isolated neutral Kr–Ru diatomic system, ΔE = E_pair − ΣE_atom, lowest electronic state identified; scalar-relativistic PBE0 (remark: not checked against measurements); potential energy of interaction with the atoms 0.3 Å apart 9723.1 eV; potential energy of interaction with the atoms 0.4 Å apart 4604.2 eV; potential energy of interaction with the atoms 0.45 Å apart 3296.0 eV; potential energy of interaction with the atoms 0.5 Å apart 2347.6 eV; potential energy of interaction with the atoms 0.6 Å apart 1284.8 eV; potential energy of interaction with the atoms 0.7 Å apart 766.3 eV
isolated neutral Y–Au diatomic system, ΔE = E_pair − ΣE_atom, lowest electronic state identified; scalar-relativistic CCSD(T) (remark: not checked against measurements); potential energy of interaction with the atoms 0.35 Å apart 10417.4 eV; potential energy of interaction with the atoms 0.4 Å apart 7177.8 eV; potential energy of interaction with the atoms 1 Å apart 251.8 eV; potential energy of interaction with the atoms 1.1 Å apart 157.9 eV; potential energy of interaction with the atoms 1.2 Å apart 100.4 eV; potential energy of interaction with the atoms 1.3 Å apart 64.36 eV
isolated neutral Kr–W diatomic system, ΔE = E_pair − ΣE_atom, lowest electronic state identified; scalar-relativistic CCSD(T) (remark: not checked against measurements; lacks spin-orbit coupling, which matters here); potential energy of interaction with the atoms 1.1 Å apart 144.5 eV; potential energy of interaction with the atoms 1.2 Å apart 95.07 eV; potential energy of interaction with the atoms 1.3 Å apart 63.72 eV; potential energy of interaction with the atoms 1.4 Å apart 43.08 eV; potential energy of interaction with the atoms 1.5 Å apart 28.90 eV; potential energy of interaction with the atoms 1.6 Å apart 19.38 eV
isolated neutral C–Kr diatomic system, ΔE = E_pair − ΣE_atom, lowest electronic state identified; scalar-relativistic CCSD(T) (remark: not checked against measurements); potential energy of interaction with the atoms 1.5 Å apart 4.725 eV; potential energy of interaction with the atoms 1.6 Å apart 3.139 eV; potential energy of interaction with the atoms 1.8 Å apart 1.431 eV; potential energy of interaction with the atoms 2 Å apart 0.659 eV; potential energy of interaction with the atoms 2.2 Å apart 0.291 eV; potential energy of interaction with the atoms 2.4 Å apart 0.112 eV
an isolated pair of neutral Li and Lu atoms, lowest electronic state found, relative to the separate atoms; scalar-relativistic LDA (remark: not checked against measurements); potential energy of interaction with the atoms 0.125 Å apart 9024.9 eV; potential energy of interaction with the atoms 0.15 Å apart 6460.2 eV; potential energy of interaction with the atoms 0.2 Å apart 3582.6 eV; potential energy of interaction with the atoms 0.25 Å apart 2162.2 eV; potential energy of interaction with the atoms 0.3 Å apart 1400.6 eV; potential energy of interaction with the atoms 0.35 Å apart 953.5 eV
an isolated pair of neutral Se and Ta atoms, lowest electronic state found, relative to the separate atoms; scalar-relativistic MP2 (remark: not checked against measurements; lacks spin-orbit coupling, which matters here); potential energy of interaction with the atoms 1.6 Å apart 8.516 eV; potential energy of interaction with the atoms 1.8 Å apart -0.837 eV; potential energy of interaction with the atoms 2 Å apart -4.295 eV
isolated neutral Re–Pb diatomic system, ΔE = E_pair − ΣE_atom, lowest electronic state identified; scalar-relativistic r²SCAN (remark: not checked against measurements; lacks spin-orbit coupling, which matters here); potential energy of interaction with the atoms 2 Å apart 2.659 eV; potential energy of interaction with the atoms 2.2 Å apart -0.865 eV; potential energy of interaction with the atoms 2.4 Å apart -2.153 eV
isolated neutral Ne–Te diatomic system, ΔE = E_pair − ΣE_atom, lowest electronic state identified; scalar-relativistic LDA (remark: not checked against measurements); potential energy of interaction with the atoms 1.8 Å apart 2.771 eV; potential energy of interaction with the atoms 2 Å apart 1.551 eV; potential energy of interaction with the atoms 2.2 Å apart 0.871 eV; potential energy of interaction with the atoms 2.4 Å apart 0.374 eV; potential energy of interaction with the atoms 2.6 Å apart 0.134 eV; potential energy of interaction with the atoms 2.8 Å apart 0.026 eV
isolated neutral B–S diatomic system, ΔE = E_pair − ΣE_atom, lowest electronic state identified; scalar-relativistic Hartree-Fock (remark: not checked against measurements); potential energy of interaction with the atoms 1.3 Å apart -0.576 eV; potential energy of interaction with the atoms 1.4 Å apart -2.791 eV
isolated neutral Li–N diatomic system, ΔE = E_pair − ΣE_atom, lowest electronic state identified; scalar-relativistic r²SCAN (remark: not checked against measurements); potential energy of interaction with the atoms 0.25 Å apart 367.6 eV; potential energy of interaction with the atoms 0.3 Å apart 242.8 eV; potential energy of interaction with the atoms 0.35 Å apart 165.0 eV; potential energy of interaction with the atoms 0.4 Å apart 115.2 eV; potential energy of interaction with the atoms 0.45 Å apart 82.59 eV; potential energy of interaction with the atoms 0.5 Å apart 60.79 eV
isolated neutral Re–Au diatomic system, ΔE = E_pair − ΣE_atom, lowest electronic state identified; scalar-relativistic Hartree-Fock (remark: not checked against measurements); potential energy of interaction with the atoms 1 Å apart 321.8 eV
an isolated pair of neutral O and Ba atoms, lowest electronic state found, relative to the separate atoms; scalar-relativistic r²SCAN (remark: not checked against measurements); potential energy of interaction with the atoms 1.1 Å apart 36.07 eV; potential energy of interaction with the atoms 1.2 Å apart 18.56 eV; potential energy of interaction with the atoms 1.3 Å apart 8.116 eV; potential energy of interaction with the atoms 1.4 Å apart 1.883 eV; potential energy of interaction with the atoms 1.5 Å apart -1.847 eV; potential energy of interaction with the atoms 1.6 Å apart -4.071 eV
isolated neutral Cl–Lu diatomic system, ΔE = E_pair − ΣE_atom, lowest electronic state identified; scalar-relativistic MP2 (remark: not checked against measurements); potential energy of interaction with the atoms 1.2 Å apart 52.68 eV; potential energy of interaction with the atoms 1.3 Å apart 33.49 eV; potential energy of interaction with the atoms 1.4 Å apart 20.67 eV; potential energy of interaction with the atoms 1.5 Å apart 11.92 eV; potential energy of interaction with the atoms 1.6 Å apart 5.823 eV; potential energy of interaction with the atoms 1.8 Å apart -1.341 eV
isolated neutral Mg–Nb diatomic system, ΔE = E_pair − ΣE_atom, lowest electronic state identified; scalar-relativistic MP2 (remark: not checked against measurements); potential energy of interaction with the atoms 1.5 Å apart 14.04 eV; potential energy of interaction with the atoms 1.6 Å apart 9.933 eV; potential energy of interaction with the atoms 1.8 Å apart 4.776 eV; potential energy of interaction with the atoms 2 Å apart 2.105 eV; potential energy of interaction with the atoms 2.2 Å apart 0.756 eV; potential energy of interaction with the atoms 2.4 Å apart 0.092 eV
isolated neutral Y–Hf diatomic system, ΔE = E_pair − ΣE_atom, lowest electronic state identified; scalar-relativistic MP2 (remark: not checked against measurements; lacks spin-orbit coupling, which matters here); potential energy of interaction with the atoms 2 Å apart 0.748 eV; potential energy of interaction with the atoms 2.2 Å apart -0.589 eV; potential energy of interaction with the atoms 2.4 Å apart -0.900 eV
an isolated pair of neutral In and Xe atoms, lowest electronic state found, relative to the separate atoms; scalar-relativistic r²SCAN (remark: not checked against measurements); potential energy of interaction with the atoms 2.4 Å apart 2.193 eV; potential energy of interaction with the atoms 2.6 Å apart 1.087 eV; potential energy of interaction with the atoms 2.8 Å apart 0.507 eV; potential energy of interaction with the atoms 3 Å apart 0.209 eV; potential energy of interaction with the atoms 3.25 Å apart 0.039 eV; potential energy of interaction with the atoms 3.5 Å apart -0.023 eV
an isolated pair of neutral Kr and Ag atoms, lowest electronic state found, relative to the separate atoms; scalar-relativistic PBE0 (remark: not checked against measurements); potential energy of interaction with the atoms 1.3 Å apart 52.51 eV; potential energy of interaction with the atoms 1.4 Å apart 34.87 eV; potential energy of interaction with the atoms 1.5 Å apart 23.24 eV; potential energy of interaction with the atoms 1.6 Å apart 15.51 eV; potential energy of interaction with the atoms 1.8 Å apart 6.950 eV; potential energy of interaction with the atoms 2 Å apart 3.170 eV
an isolated pair of neutral Ru and Os atoms, lowest electronic state found, relative to the separate atoms; scalar-relativistic r²SCAN (remark: not checked against measurements; lacks spin-orbit coupling, which matters here); potential energy of interaction with the atoms 1.8 Å apart -1.356 eV; potential energy of interaction with the atoms 2 Å apart -3.144 eV
isolated neutral F–Cs diatomic system, ΔE = E_pair − ΣE_atom, lowest electronic state identified; scalar-relativistic ωB97M-V (remark: not checked against measurements); potential energy of interaction with the atoms 1.8 Å apart -2.973 eV; potential energy of interaction with the atoms 2 Å apart -4.650 eV
isolated neutral Be–Hf diatomic system, ΔE = E_pair − ΣE_atom, lowest electronic state identified; scalar-relativistic ωB97M-V (remark: not checked against measurements); potential energy of interaction with the atoms 0.15 Å apart 8588.4 eV; potential energy of interaction with the atoms 0.2 Å apart 4739.7 eV; potential energy of interaction with the atoms 0.25 Å apart 2867.9 eV; potential energy of interaction with the atoms 0.3 Å apart 1865.4 eV; potential energy of interaction with the atoms 0.35 Å apart 1270.4 eV; potential energy of interaction with the atoms 0.4 Å apart 888.4 eV
isolated neutral Al–K diatomic system, ΔE = E_pair − ΣE_atom, lowest electronic state identified; scalar-relativistic LDA (remark: not checked against measurements); potential energy of interaction with the atoms 0.125 Å apart 12249.7 eV; potential energy of interaction with the atoms 0.15 Å apart 8931.0 eV; potential energy of interaction with the atoms 0.2 Å apart 5148.0 eV; potential energy of interaction with the atoms 0.25 Å apart 3230.9 eV; potential energy of interaction with the atoms 0.3 Å apart 2186.3 eV; potential energy of interaction with the atoms 0.35 Å apart 1577.8 eV
isolated neutral B–Ne diatomic system, ΔE = E_pair − ΣE_atom, lowest electronic state identified; scalar-relativistic MP2 (remark: not checked against measurements); potential energy of interaction with the atoms 2.2 Å apart 0.274 eV; potential energy of interaction with the atoms 2.4 Å apart 0.135 eV; potential energy of interaction with the atoms 2.6 Å apart 0.061 eV
isolated system of two neutral niobium atoms, ΔE = E_pair − ΣE_atom, lowest electronic state identified; scalar-relativistic ωB97M-V (remark: not checked against measurements); potential energy of interaction with the atoms 1.3 Å apart 36.61 eV; potential energy of interaction with the atoms 1.4 Å apart 19.54 eV; potential energy of interaction with the atoms 1.5 Å apart 9.108 eV; potential energy of interaction with the atoms 1.6 Å apart 3.004 eV; potential energy of interaction with the atoms 1.8 Å apart -2.015 eV; potential energy of interaction with the atoms 2 Å apart -3.075 eV
isolated neutral Zn–Ga diatomic system, ΔE = E_pair − ΣE_atom, lowest electronic state identified; scalar-relativistic MP2 (remark: not checked against measurements); potential energy of interaction with the atoms 0.7 Å apart 470.6 eV; potential energy of interaction with the atoms 0.8 Å apart 282.6 eV; potential energy of interaction with the atoms 1 Å apart 101.1 eV; potential energy of interaction with the atoms 1.1 Å apart 61.56 eV; potential energy of interaction with the atoms 1.2 Å apart 38.58 eV; potential energy of interaction with the atoms 1.3 Å apart 24.75 eV
isolated neutral O–Ne diatomic system, ΔE = E_pair − ΣE_atom, lowest electronic state identified; scalar-relativistic MP2 (remark: not checked against measurements); potential energy of interaction with the atoms 0.3 Å apart 863.4 eV; potential energy of interaction with the atoms 0.35 Å apart 601.2 eV; potential energy of interaction with the atoms 0.4 Å apart 424.2 eV; potential energy of interaction with the atoms 0.45 Å apart 303.0 eV; potential energy of interaction with the atoms 0.5 Å apart 219.1 eV; potential energy of interaction with the atoms 0.6 Å apart 118.3 eV
isolated system of two neutral aluminum atoms, ΔE = E_pair − ΣE_atom, lowest electronic state identified; scalar-relativistic ωB97M-V (remark: not checked against measurements); potential energy of interaction with the atoms 0.1 Å apart 12489.5 eV; potential energy of interaction with the atoms 0.125 Å apart 8770.5 eV; potential energy of interaction with the atoms 0.15 Å apart 6474.1 eV; potential energy of interaction with the atoms 0.2 Å apart 3829.8 eV; potential energy of interaction with the atoms 0.25 Å apart 2414.1 eV; potential energy of interaction with the atoms 0.3 Å apart 1602.9 eV
isolated neutral Ar–Ta diatomic system, ΔE = E_pair − ΣE_atom, lowest electronic state identified; scalar-relativistic r²SCAN (remark: not checked against measurements; lacks spin-orbit coupling, which matters here); potential energy of interaction with the atoms 1 Å apart 141.3 eV; potential energy of interaction with the atoms 1.1 Å apart 93.20 eV; potential energy of interaction with the atoms 1.2 Å apart 62.11 eV; potential energy of interaction with the atoms 1.3 Å apart 41.89 eV; potential energy of interaction with the atoms 1.4 Å apart 28.37 eV; potential energy of interaction with the atoms 1.5 Å apart 19.26 eV
isolated neutral H–Zr diatomic system, ΔE = E_pair − ΣE_atom, lowest electronic state identified; scalar-relativistic CCSD(T) (remark: not checked against measurements); potential energy of interaction with the atoms 1.2 Å apart 1.894 eV; potential energy of interaction with the atoms 1.3 Å apart 0.179 eV; potential energy of interaction with the atoms 1.4 Å apart -0.996 eV; potential energy of interaction with the atoms 1.5 Å apart -1.727 eV
isolated neutral Nb–Bi diatomic system, ΔE = E_pair − ΣE_atom, lowest electronic state identified; scalar-relativistic r²SCAN (remark: not checked against measurements; lacks spin-orbit coupling, which matters here); potential energy of interaction with the atoms 1.8 Å apart 10.96 eV; potential energy of interaction with the atoms 2 Å apart 3.322 eV; potential energy of interaction with the atoms 2.2 Å apart -0.403 eV; potential energy of interaction with the atoms 2.4 Å apart -1.797 eV
isolated neutral Ru–Xe diatomic system, ΔE = E_pair − ΣE_atom, lowest electronic state identified; scalar-relativistic Hartree-Fock (remark: not checked against measurements); potential energy of interaction with the atoms 1.4 Å apart 56.45 eV; potential energy of interaction with the atoms 1.5 Å apart 38.55 eV; potential energy of interaction with the atoms 1.6 Å apart 26.47 eV; potential energy of interaction with the atoms 1.8 Å apart 12.90 eV; potential energy of interaction with the atoms 2 Å apart 6.752 eV; potential energy of interaction with the atoms 2.2 Å apart 3.622 eV
isolated neutral Ar–Re diatomic system, ΔE = E_pair − ΣE_atom, lowest electronic state identified; scalar-relativistic r²SCAN (remark: not checked against measurements; lacks spin-orbit coupling, which matters here); potential energy of interaction with the atoms 1.6 Å apart 12.35 eV; potential energy of interaction with the atoms 1.8 Å apart 6.183 eV; potential energy of interaction with the atoms 2 Å apart 3.118 eV; potential energy of interaction with the atoms 2.2 Å apart 1.651 eV; potential energy of interaction with the atoms 2.4 Å apart 0.931 eV; potential energy of interaction with the atoms 2.6 Å apart 0.546 eV
isolated neutral Be–Na diatomic system, ΔE = E_pair − ΣE_atom, lowest electronic state identified; scalar-relativistic r²SCAN (remark: not checked against measurements); potential energy of interaction with the atoms 2 Å apart 0.895 eV; potential energy of interaction with the atoms 2.2 Å apart 0.199 eV; potential energy of interaction with the atoms 2.4 Å apart -0.190 eV; potential energy of interaction with the atoms 2.6 Å apart -0.380 eV